Calculated properties

At the transition-state theory on r²SCAN+rVV10 level, the etch step *SbH + HF(g) → F (on 1 Ga) + *SbH-H (HF splitting its H-F bond; once the site has reacted with 1 HF) on bare GaSb(110) (1.58 nm² cell) (remark: not checked against measurements) shows a common logarithm of the rate in s⁻¹ per empty site for crossing the barrier from the gas at 1 Torr and 250 °C of 0.6, a common logarithm of the rate in s⁻¹ per empty site for crossing the barrier from the gas at 1 Torr and 600 °C of 1.6, a log10 of the rate constant in s⁻¹ for passage from the adsorbed state through the TS at 25 °C of -2.2, a log10 of the rate constant in s⁻¹ for passage from the adsorbed state through the TS at 250 °C of 4.4 and a log10 of the rate constant in s⁻¹ for passage from the adsorbed state through the TS at 600 °C of 8.0.
According to DD-r²SCAN, the complex formed by a boron-for-silicon substitution and a phosphorus-for-silicon substitution in quartz (silicon(IV) oxide) [P3<sub>2</sub>21] (total magnetic moment 1 μB for q = +1 and 0 μB for q = 0, metastable configuration at q = 0) (remark: the carrier changes its orbital on the way; such barriers missed their lab check, and real ones can be far lower) has a Marcus-theory energy barrier to hole capture, initial charge 0 of 0.00 eV.
According to rev-vdW-DF2, inward N diffusion at the tetragonal MoSi<sub>2</sub>(110) surface with Mo/Si termination (N overlayer of areal density 9.3 nm⁻² (5 atoms per cell), most weakly held atom penetrating from its optimal site no more than 2.15 Å beneath the surface to its optimal site 2.15 to 4.3 Å beneath it, remainder left adsorbed) (remark: not checked against measurements; the layer reconstructs the surface, and other reconstructions may be lower; a whole plane shifted sideways, so it may depend on the slab's size) has a zero-point-exclusive overall barrier height of 3.57 eV, a ZPE correction to E<sub>a</sub> of -0.03 eV and a ν<sub>0</sub>(300 °C) of 9.3e+12 s⁻¹.
According to HSE06 on r²SCAN geometries, BP:Te (F-43m, [Te] = 1.3×10²¹ cm⁻³, 3.12% of the P sublattice) (periodic neutral impurities, r2SCAN lattice of the undoped host, spin-orbit coupling neglected) (remark: not checked against measurements) has a root-mean-square matrix element for electron scattering by dopants, multiplied by the cell volume, at wavevector transfer 0.69 Å⁻¹ and 0.04 eV from the band edge of 18 eV Å³.